DFT results

Task: estimate the PBEsol result for LaCr2SiGeC [#99].
Answer: theoretical band gap 0.00 eV

Task: estimate the PBEsol+DMFT result for the Pd6BBi2 (111) surface [#225] (t_film = 4.8 Å).
Answer: theoretical band gap 0.00 eV

Task: estimate the HSEsol result for the (100) surface of Zr4NbN4 [I4/m] (14.1 Å film).
Answer: theoretical band gap 0.00 eV

Q: What does r2SCAN+SOC give for the CaLa5 (110) surface [#123] (t_film = 7.7 Å)?
A: The theoretical band gap is 0.00 eV.

Q: What does HSE06 give for the Ta6Ru7 (10-11) surface [#166] (t_film = 4.4 Å)?
A: The theoretical band gap is 0.00 eV.

Task: estimate the LDA result for a (11-20) film of KCuCl2 (about 10 Å thick (on the ordered crystal's own axes)).
Answer: theoretical band gap 2.99 eV

Task: estimate the WC result for In2AlAs3 [C2221].
Answer: theoretical band gap 0.43 eV

Task: estimate the HSE06 result for KAg3Cl6 [#65].
Answer: theoretical band gap 0.00 eV

Q: What does HSE06 give for Sc5Ag4Sn [#123]?
A: The theoretical band gap is 0.00 eV.

Task: estimate the mBEEF result for Ta3Mo5 [#139].
Answer: theoretical band gap 0.00 eV

In experiments on bulk In2S3 (I41/amd), the band gap is 2.1 eV.
Q: What does HSE06 give for the (11-20) surface of In2S3 [R-3c] (13.1 Å film)?
A: The theoretical band gap is 1.39 eV.

Task: estimate the r2SCAN+D3(BJ)-ATM result for the TiCu2 (100) surface [#63] (t_film = 7.9 Å).
Answer: theoretical band gap 0.00 eV